First-principles data

We ran r2SCAN on rhombohedral CaNa5O2 (No. 166) and found that its minimum over directions of the r2SCAN phonon-limited resistivity ρ at 300 K is 5.55 uOhm cm, its resistivity anisotropy ρ_max/ρ_min (r2SCAN) is 114.43, its electrical resistivity due to phonon scattering at 77 K, calculated with Ziman's formula and the r2SCAN functional is 1.59 uOhm cm, its r2SCAN relative temperature coefficient of the electron-phonon resistivity, d(ln ρ)/dT, at 300 K is 0.354 % per K, its r2SCAN Drude scattering time τ at 300 K is 44.3 fs and its intraband plasma energy at the r2SCAN level is 3.65 eV.

When rhombohedral LuN2Ti (No. 166) is calculated with r2SCAN, the calculated energy gap is 0.00 eV.

When lanarkite-type lead oxymolybdate is calculated with r2SCAN, the total magnetic moment per atom is 0.00 Bohr magnetons per atom.

We ran r2SCAN on YTeCl (P4/nmm) and found that its total magnetic moment per atom is 0.00 Bohr magnetons per atom.

We ran r2SCAN on LiCaSBr (P4/nmm) and found that its calculated density is 2.97 g/cc.

When half-Heusler GeNiZr (No. 216) is calculated with HSE06, the formation energy is -0.90 eV atom⁻¹.

When purple plague (AuAl2) (Fm-3m) is calculated with LDA, the calculated energy gap is 0.00 eV. In experiments on AuAl2 (Fm-3m), the band gap is 0 eV (a metal, no gap).

When orthorhombic NbO4Sb (No. 33) is calculated with PBEsol, the calculated energy gap is 2.61 eV. Measurements on NbO4Sb (Pna21) find a band gap of 3.12 eV (powder).

When tetragonal CdGaS4Sb (No. 82) is calculated with r2SCAN, the r2SCAN electronic dielectric constant is 9.57.

When orthorhombic dichlorodioxomolybdenum(VI) (MoO2Cl2) (No. 33) is calculated with r2SCAN, the calculated density is 3.00 g/cc, the decomposition energy ΔEd (compound minus competing phases) is -45 meV per atom and the atomization energy per atom is 4.41 eV atom⁻¹. In the lab, MoO2Cl2 (phase not stated) shows a density of 3.31 g/cm³ (290 K).

We ran a calculation of effective masses (r2SCAN on HSE06's structure, without spin-orbit coupling) on tetragonal beryllium monosulfide (BeS) (No. 136) and found that its effective hole mass mh* along the direction of smallest mass is 0.59 m_e, its hole effective mass in the heaviest direction is 1.50 m_e, its VB1–VB2 splitting at the VBM is 0.19 eV, its smallest r²SCAN direct gap between the first and second conduction bands near the band edge is 2.26 eV and its minimum splitting between the top two valence bands near the VBM is 0.00 eV.

We ran r2SCAN+rVV10 on orthorhombic AsBCd2F4 (No. 19) and found that its formation energy is -2.08 eV atom⁻¹.

When tetragonal Hf2LiN4Ti (No. 119) is calculated with PBEsol, fully quasi-harmonic, the average linear CTE at 300 K from full quasi-harmonic PBEsol calculations is 9.6 ppm/°C.

We ran r2SCAN+rVV10, for the best-conducting or the mean polarisation on tetragonal BaBiMgSn (No. 139) (remark: above a zero of ε1 at 1.66 eV that is too damped to count) and found that its first plasmon energy Ep (best-conducting or mean polarisation) is 10.99 eV.

We ran r2SCAN on monoclinic Ge3Li2Mg (No. 10) and found that its formation energy is -0.17 eV atom⁻¹.

We ran r2SCAN on beta-NaFeO2-type magnesium silicon nitride and found that its electron effective mass for density of states calculations is 0.36 m_e, its smallest principal value of the conduction-band effective mass tensor is 0.36 m_e, its electron effective mass in the heaviest direction is 0.38 m_e, its splitting between the lowest and next conduction bands at the conduction band minimum is 1.27 eV, its density of states effective mass of holes mdh is 3.15 m_e and its effective hole mass mh* along the direction of smallest mass is 0.95 m_e.

When orthorhombic AsNV3 (No. 63) is calculated with r2SCAN+rVV10, from the Fermi surface, the mean plasma energy ħω_p is 3.05 eV.

We ran r2SCAN+rVV10 on tetragonal KMn2SbSe (No. 107) and found that its calculated density is 4.48 g/cc, its decomposition energy ΔEd (compound minus competing phases) is -3 meV per atom and its atomization energy per atom is 3.42 eV atom⁻¹.

When trigonal Al6C5Mg3Pb2 (No. 164) is calculated with r2SCAN+rVV10, the total magnetic moment per atom is 0.00 Bohr magnetons per atom.

When orthorhombic BaF6Pb2 (No. 71) is calculated with HSE06, the static dielectric constant κ is 39.6.

When orthorhombic B2CsNbO6 (No. 31) is calculated with DD-r2SCANH with spin-orbit coupling, the Eg^dir − Eg (DD-r2SCANH) is 0.30 eV.

When hexagonal AuGeSc (No. 187) is calculated with BEEF-vdW, the calculated density is 9.04 g/cc and the density of states at the Fermi energy is 0.22 per eV per atom.

We ran r2SCAN, of the electrons alone, at long wavelengths on orthorhombic Ni3Rb2Se4 (No. 69) and found that its birefringence Δn is 0.595 and its index of refraction is 2.687.

When D03 Mg3Y (No. 225) is calculated with r2SCAN, the volume is 24.4 Å³/atom.